Computed values

Compound, Case, Theory, Remark, "ε(+1/0) − E_VBM, a-InGaZnO₄ [eV]", Trap level (+1/0) below EC of a-InGaZnO₄ [eV], "ε(+1/0) − E_VBM, a-SiO₂ [eV]", Trap level (+1/0) below EC of a-SiO₂ [eV]
"substitutional indium (In_Si) near the interface in an amorphous SiO₂-on-InGaZnO₄ stack, both layers amorphous", "at a depth of 2.1 Å in amorphous SiO₂ from interface 2, 4-fold coordinated by O", HSE06, one site in one model; a metastable level; includes a wider rearrangement of the stack; involves a charge at which the stack's own anions bond to each other; not converged with the cell's size; this method missed its lab check, 1.48, 1.14, 2.50, 4.97